formula, space group, case, method, surface energy [J/m²]
BaCaPb (101), No. 129, 8.9 Å thick layer, MACE-MPA-0+D3(BJ) (machine-learned potential), 0.8